DFT results

At the SevenNet-l3i5 (machine-learned potential) level, tetragonal ordered SnTe$_{0.25}$S$_{0.25}$Se$_{0.5}$ (P4/mmm) (1 + 1 superlattice) shows an average volume per atom of 28.3 A^3/atom.

According to CHGNet 0.3.0 (machine-learned potential), trigonal ordered ZnSe$_{0.5}$S$_{0.5}$ (P3m1) (4 + 4 superlattice) has an average volume per atom of 21.9 A^3/atom.

According to GGA-PBEsol, TiSnO4 (P-421m) (2 + 2 superlattice) has an average volume per atom of 11.3 A^3/atom.

According to GGA-PBEsol, orthorhombic Sn$_5$PbLaCa (Pmmm) (2 + 2 superlattice) has an average volume per atom of 26.6 A^3/atom.

According to PET-MAD-S 1.6 (machine-learned potential), monoclinic ordered In$_{0.5}$Ga$_{0.25}$Al$_{0.25}$As$_{0.5}$P$_{0.5}$ (Pm) (2 + 2 superlattice) has an average volume per atom of 24.2 A^3/atom.

At the GGA-PBE level, tetragonal ordered AlAs$_{0.5}$P$_{0.5}$ (P$\bar{4}$m2) (1 + 1 superlattice) shows an average volume per atom of 22.1 A^3/atom.

At the SevenNet-l3i5+D3(BJ) (machine-learned potential) level, TiSnS4 (P3m1) shows an average volume per atom of 20.5 A^3/atom.

According to LDA, trigonal SnZrS$_2$Te$_2$ (P3m1) has an average volume per atom of 25.4 A^3/atom.